Calculated properties

HfVO4 (Cmmm, #65) was studied in DFT (PBE) (remark: doubtful), where its density of states within about 0.4 eV of the Fermi level equals 0.417 states/eV per atom and its spin polarisation near the Fermi level equals 99.26 %.
Within DFT (PBE), κ-Fe3AlC (Pm-3m) is found to have a density of states within about 0.4 eV of the Fermi level of 0.960 states/eV per atom, a spin polarisation near the Fermi level of -39.03 % and a largest spin moment on one atom of 0.903 μB.
Within DFT (PBEsol), ordered Ta0.5Nb0.5N (P-6m2, #187) is found to have a density of states within about 0.4 eV of the Fermi level of 0.095 states/eV per atom.
Within DFT-LDA, a 2D sheet of Nb2CS2 is found to have a density of states within about 0.4 eV of the Fermi level of 0.310 states/eV per atom.
Within DFT (PBEsol), a N-for-S substitution (4-fold site) in covellite CuS (5.56% N) is found to have a density of states within about 0.4 eV of the Fermi level of 0.329 states/eV per atom.
A Ta-for-W substitution in ordered Hf0.5Zr0.5W2 (F-43m, #216) (1 in 16) was studied in DFT (PBE), where its density of states within about 0.4 eV of the Fermi level equals 0.509 states/eV per atom.
Within DFT-LDA, a neutral P-on-Co antisite in CaCo2P2 (I4/mmm) (25-atom cell) is found to have a density of states within about 0.4 eV of the Fermi level of 0.646 states/eV per atom, a spin polarisation near the Fermi level of -2.65 % and a largest spin moment on one atom of 0.547 μB.
As substituting for Se in a sheet of FeSe (12.5% As) was studied in r2SCAN meta-GGA (remark: doubtful), where its density of states within about 0.4 eV of the Fermi level equals 0.790 states/eV per atom.
A Ga-for-Cu substitution in YCu (Pm-3m, #221) (1 in 16) was studied in DFT (PBEsol), where its density of states within about 0.4 eV of the Fermi level equals 0.708 states/eV per atom.
An O-for-N substitution in HfNbCN (R3m, #160) (1 in 7) was studied in r2SCAN meta-GGA, where its density of states within about 0.4 eV of the Fermi level equals 0.315 states/eV per atom.
A La-for-Th substitution in ThCu2Si2 (I4/mmm, #139) (1 in 5) was studied in DFT (PBEsol), where its density of states within about 0.4 eV of the Fermi level equals 0.278 states/eV per atom.
Within DFT (PBEsol), Hf2Zr2TiN5 (R-3m) is found to have a density of states within about 0.4 eV of the Fermi level of 0.341 states/eV per atom.
Within DFT (PBEsol), neutral interstitial Li in ordered Ge0.75Sn0.25 (P-4m2, #115) (32-atom cell) is found to have a density of states within about 0.4 eV of the Fermi level of 0.182 states/eV per atom.
A neutral C vacancy in Nb2VCN2 (I4/mmm, #139) (30-atom cell) was studied in DFT (PBEsol), where its density of states within about 0.4 eV of the Fermi level equals 0.516 states/eV per atom.
Sb substituting for Si in Ti2SiGe (C2/m) (1 in 7) was studied in DFT-LDA, where its density of states within about 0.4 eV of the Fermi level equals 0.684 states/eV per atom.
A Sn-for-Mn substitution in InMnO3 (P6_3/mmc, #194) (25% Sn) was studied in r2SCAN meta-GGA (remark: not the ground state; doubtful), where its density of states within about 0.4 eV of the Fermi level equals 0.105 states/eV per atom and its spin polarisation near the Fermi level equals 73.26 %.